Task: estimate the DFT (r2SCAN) result for Y₄Ni₃Sn (space group Pmm2).
Answer: N(EF) including spin-orbit coupling 0.79 per eV per atom

Q: What does DFT (r2SCAN) give for La₅Ru₃ (space group P-1)?
A: The calculated bandgap energy is 0.00 eV.

Q: What does r2SCAN shifted to the HSE06 gap give for BaCe₂MnS₅ (space group I4/mcm)?
A: The zero-frequency electronic refractive index is 2.42, the electronic contribution to the dielectric constant is 5.86, the refractive index n (λ = 589 nm) is 2.59, the birefringence in the long-wavelength limit is 0.032, the birefringence (λ = 589 nm) is 0.124 and the direct absorption onset at α = 1 μm⁻¹ is 2.28 eV.

Task: estimate the hybrid DFT (HSE06) result for Hg₃(BF₄)₂ (space group R-3m).
Answer: calculated bandgap energy 0.00 eV

Task: estimate the DFT (r2SCAN) result for ZrNb₂B₆ (space group P6/mmm).
Answer: Nb quadrupolar coupling constant CQ (absolute value) 41.8 MHz, highest Nb NQR frequency 6.96 MHz, principal component of the electric field gradient at the boron site -0.20 ×10²¹ V/m², (Vxx − Vyy)/Vzz at the B site 0.15, B quadrupolar coupling constant CQ (absolute value) 0.197 MHz and highest B NQR frequency 0.099 MHz

Q: What does DFT (r2SCAN) give for Sc₄GaTe₂Se (space group P2/m)?
A: The mean Bader atomic volume of scandium is 12.2 Å^3, the mean Bader atomic volume of gallium is 31.6 Å^3, the mean Bader atomic volume of tellurium is 37.3 Å^3 and the mean Bader atomic volume of selenium is 30.8 Å^3.

Q: What does r2SCAN+rVV10 give for UHTeI (space group R3m)?
A: The average net Bader charge per U atom is 1.78 e, the average net Bader charge per H atom is -0.57 e, the average net Bader charge per Te atom is -0.71 e and the average net Bader charge per I atom is -0.50 e.

Q: What does DFT (r2SCAN) give for Zr3Co2In2 (space group Cmmm)?
A: The per-atom electron population of the occupied In(5p) states is 2.3 and the In 5p-band center vs. EF (occupied states) is -2.73 eV.

Task: estimate the hybrid DFT (HSE06) result for Au₂Al₂Sn (space group P6₃/mmc).
Answer: calculated bandgap energy 0.00 eV

Q: What does DFT (r2SCAN) give for AgCuNp₂O₈ (space group P-1)?
A: The separation of the two highest valence bands in the VBM spin channel is 0.03 eV.

Q: What does DFT (r2SCAN) give for CaThB₈ (space group Cmmm)?
A: The distance between nearest boron atoms is 1.67 angstrom, the shortest Ca–B bond length is 2.75 angstrom and the shortest Th–B bond length is 2.78 angstrom.

Task: estimate the DFT (r2SCAN) result for CaCuAsO4 (space group Imma).
Answer: formation energy from the elements -1.81 eV/atom